Pb4SSe2Te (P2/m)
functional: GGA-PBEsol
heat of formation: -0.48 eV per atom

Ni2CuZn (C2/m)
functional: HSE
remark: doubtful
heat of formation: -0.11 eV per atom

Ta3Mo4 (R-3m)
functional: r²SCAN
heat of formation: -0.20 eV per atom

ScRh2Si2 (I4/mmm)
functional: vdW-DF2
heat of formation: -0.78 eV per atom